Computed values

crystal, space group, method, remark, "E_mix (ref. In2Te3 and Sb2Te3, both R-3m) [meV atom⁻¹]"
InSbTe3, P2/m, LDA (VWN), doubtful: it includes the strain energy of another functional's geometry, -0.311